Task: estimate the r2SCAN result for 193Ir Mössbauer spectroscopy of Ge1 Ir3 Zr2 [R-3m].
Answer: Ir quadrupole splitting -2.50 mm/s, Ir-site Vzz -15.1 ×10²¹ V/m² and iridium electric field gradient (EFG) asymmetry parameter 0.67

Task: estimate the r2SCAN result for 193Ir Mössbauer spectroscopy of Ir1 La1 P2 [R-3m].
Answer: Ir quadrupole splitting 1.13 mm/s, Ir-site Vzz 7.36 ×10²¹ V/m² and iridium electric field gradient (EFG) asymmetry parameter 0.00

Q: What does r2SCAN give for the 193Ir Mössbauer spectrum of NbIr2Zn [I4/mmm]?
A: The Ir quadrupole splitting is 1.61 mm/s, the Ir-site Vzz is 10.4 ×10²¹ V/m² and the iridium electric field gradient (EFG) asymmetry parameter is 0.00.

Task: estimate the r²SCAN+rVV10 result for 197Au Mössbauer spectroscopy of Au2 Ba6 N1 S1 [P21/c].
Answer: Au quadrupole splitting -1.91 mm/s, Au-site Vzz -15.7 ×10²¹ V/m² and gold electric field gradient (EFG) asymmetry parameter 0.97

Task: estimate the r2SCAN result for the 193Ir Mössbauer spectrum of SrIrSi2 [Cmcm].
Answer: Ir quadrupole splitting 2.16 mm/s, Ir-site Vzz 12.7 ×10²¹ V/m² and iridium electric field gradient (EFG) asymmetry parameter 0.81

Q: What does r2SCAN give for 197Au Mössbauer spectroscopy of Au1 Ca2 Ga1 [P21/m]?
A: The Au quadrupole splitting is 2.40 mm/s, the Au-site Vzz is 19.8 ×10²¹ V/m² and the gold electric field gradient (EFG) asymmetry parameter is 0.95.

Q: What does r2SCAN give for 193Ir Mössbauer spectroscopy of Ir2 Mn1 W1 [I4/mmm]?
A: The Ir quadrupole splitting is 0.42 mm/s, the Ir-site Vzz is 2.74 ×10²¹ V/m² and the iridium electric field gradient (EFG) asymmetry parameter is 0.00.

Q: What does r2SCAN give for 197Au Mössbauer spectroscopy of delafossite AuAlO2 [R-3m]?
A: The Au quadrupole splitting is -1.36 mm/s, the Au-site Vzz is -12.8 ×10²¹ V/m² and the gold electric field gradient (EFG) asymmetry parameter is 0.00.